* BaNi2As2 (I4/mmm), at 20 GPa: DFT-PBEsol near-Fermi-level density of states (DOS, window half-width ≈ 0.2 eV) 0.544 states/eV per atom
* CsCl-type AlRh: DFT (LDA) near-Fermi-level density of states (DOS, window half-width ≈ 0.2 eV) 0.273 states/eV per atom, average Fermi velocity 5.667 10⁵ m/s